SrN6 (space group Fddd) / Boltzmann equation in r2SCAN / share of the lattice thermal conductivity that is tunnelling between modes at 300 K by the Boltzmann equation in r2SCAN: 25.00 % / ratio of the best direction's lattice thermal conductivity to the worst's at 300 K by the Boltzmann equation in r2SCAN: 1.45 / lattice thermal conductivity in its worst direction at 300 K by the Boltzmann equation in r2SCAN: 1.26 W/(m K) / mean width of the phonons, as a share of their frequency, at 300 K by the Boltzmann equation in r2SCAN: 7.70 % / mean lattice thermal conductivity at 300 K by the Boltzmann equation in r2SCAN: 1.57 W/(m K) / mean lattice thermal conductivity in r2SCAN at 300 K in grains of 50 nm: 1.2 W/(m K)